Calculated properties

formula & space group & case & method & migration energy for vacancy-mediated Pt diffusion along the most favorable pathway [eV] \\
\hline
ScHfPt₆ & R3̄m, no. 166 & ion: Pt, by: vacancy, directions: 1 & r2SCAN (on a learned potential's structures, which DFT didn't relax again where its forces were small, with any size correction from that potential's own relaxations) & 2.07 \\